At the r2SCAN level, K6OPo2 (P-3m1, No. 164) shows an a-axis length of 7.670 Å, a cell length c of 6.083 Å, a volumetric mass density of 3.582 g/cm^3 and an average nearest-neighbor distance of 2.847 Å.
According to AM05, ReTi2Hf (Immm, No. 71) has a DOS within ~0.2 eV of EF of 1.038 states/eV per atom and an average vF of 2.775 10⁵ m/s.
At the r2SCAN level, PtRh (P4/nmm, No. 129) shows an average volume per atom of 14.6 Å^3/atom.
Measurements on AlN (cph, P63mc) find a density of 3.27 g/cm³ (from lattice parameter). According to r2SCAN, AlN (aluminium nitride) (P4_2/mnm, No. 136) has an a-axis length of 5.282 Å, a cell length c of 3.098 Å, a volumetric mass density of 3.150 g/cm^3 and an average nearest-neighbor distance of 1.862 Å.
According to r2SCAN, Ag4FrBr5 (Immm, No. 71) has a ΔHf of -0.75 eV per atom.
According to Stillinger-Weber (force field), Cd8S2Te3Se3 (P1, No. 1) has a shear sound speed (polycrystalline) of 2.215 km s⁻¹ and a Debye characteristic temperature from elastic data of 238.5 K.
According to HISS+SOC, Zn2Ca2S3Se (Pm, No. 6) has a calculated bandgap of 2.98 eV.
At the HSE06 level, Cd2Au5Ag (I4/mmm, No. 139) (on the lattice of AgAu5In2) (remark: doubtful: it relaxed to a cell whose proportions differ from the given one's by over 8%) shows a calculated bandgap of 0.00 eV.
According to r2SCAN, Li6OTe2 (Fm-3m) has a ΔHf of -1.41 eV per atom.
According to r2SCAN, HgCd3S2Se2 (R3m, No. 160) (+3.38% shear strain between [0001] and [11-20]) has a lowest zone-center optical phonon frequency (negative if imaginary) of 19.52 cm^-1.
At the rVV10 level, PN2F5 (P1, No. 1) shows a bulk modulus B0 of 7 GPa.
According to r2SCAN, LiAgBiAsO6 (R3) (remark: doubtful: two programs disagree under PBEsol) has a cell length c of 15.88 Å.
According to PBE0, TiSiO4 (Cmmm) (at 5 GPa) has a calculated Eg (direct) of 3.444 eV.
At the MN12-SX level, SrN6 (Fddd) (at 2.5 GPa) shows a calculated bandgap of 5.04 eV.
According to r2SCAN+rVV10, Zn4HgS2Te3 (R3m, No. 160) has a calculated bandgap of 0.00 eV.
According to SevenNet-0 (machine-learned potential), Mg3Sc4Rh (P4/mmm) (remark: doubtful: it relaxed to a cell whose proportions differ from the given one's by over 8%; without LO-TO splitting) has a maximum zone-center phonon frequency (no LO-TO splitting) of 207 cm^-1.
At the TASK level, YGeNO2 (Imma) shows an electron band mass of 0.69 m_0.
At the PBEsol level, AlCuPtIr (F-43m, No. 216) shows a bulk modulus B0 of 237 GPa.
According to r2SCAN, Sn2Ti2TeS3Se4 (P1, No. 1) has a ΔHf of -0.71 eV per atom.
At the HISS level, In2Ga4AlAsSb6 (Cm) shows an average volume per atom of 29.1 Å^3/atom.
At the PBEsol level, Sc3AsS2 (P-3m1, No. 164) shows an average volume per atom of 18.0 Å^3/atom.
According to HSE06, InPt2Ba (R-3m, No. 166) has a lowest zone-center optical phonon frequency (negative if imaginary) of 54.57 cm^-1.
At the LDA level, CaMn2As2 (P-3m1) (+3% biaxial strain in the (0001) plane, other dimensions held) (remark: not the ground state) shows a DOS within ~0.2 eV of EF of 1.197 states/eV per atom, a spin polarization ratio near the Fermi energy of -40.79 % and a maximum local spin moment of 3.878 μB.
As measured, unstrained Cu2ZnGeS4 (I-42m) has a = 5.342 Å (reported as stannite, Cu/Zn disorder likely, X-ray diffraction). As measured, unstrained Cu2ZnGeS4 (stannite, I-42m) has a density of 4.354 g/cm³ (300 K, X-ray). At the HSE06 level, stannite CZGeS (+2.4% uniaxial strain along [001]) shows an a-axis length of 5.263 Å, a cell length c of 10.99 Å, a volumetric mass density of 4.291 g/cm^3, an average nearest-neighbor distance of 2.280 Å, a minimum first-shell coordination distance d_min of S of 2.246 Å and a longest S bond length in the first coordination shell of 2.366 Å.
According to r2SCAN, MgAs2 (P2_1/m, No. 11) has a DOS within ~0.2 eV of EF of 0.155 states/eV per atom.
According to PET-MAD-S 1.6 (machine-learned potential), CsRbGe2F6 (Pm) (remark: without LO-TO splitting) has a maximum zone-center phonon frequency (no LO-TO splitting) of 562 cm^-1.
When CaGa2O4 (phase not stated) is measured, the refractive index is 1.778 (at 589 nm, greatest principal value). At the r2SCAN+D4 level, CaGa2O4 (monocalcium gallate) (P2_1, No. 4) shows an ε∞ (isotropic average) of 3.215 and a direction-averaged n(0) of 1.793.
At the HISS level, PdPtSi4 (P4/mmm, No. 123) (at 10 GPa) shows an average volume per atom of 14.8 Å^3/atom.
According to r2SCAN, PbCdP2 (I-42d, No. 122) has a ΔHf of 0.00 eV per atom.
At the HSEsol level, TaC2 (P6/mmm, No. 191) shows a calculated bandgap of 0.00 eV.
According to PBEsol, Al6ZnSiN8 (P-42m, No. 111) has a shear modulus (VRH average) of 115.2 GPa, an isotropic Young's modulus in the Voigt–Reuss–Hill (VRH) scheme of 290.1 GPa, a second-order elastic constant C11 of 299.2 GPa, a second-order elastic constant C12 of 153.4 GPa and a second-order elastic constant C13 of 158.5 GPa.
At the PBEsol+DMFT level, AlFeMnW (F-43m, No. 216) shows a largest screened d-shell local moment in the paramagnetic phase of 0.096 μB, a highest instantaneous on-site magnetic moment of the d electrons of 1.778 μB and a quasi-particle mass in units of the bare band mass of 1.224.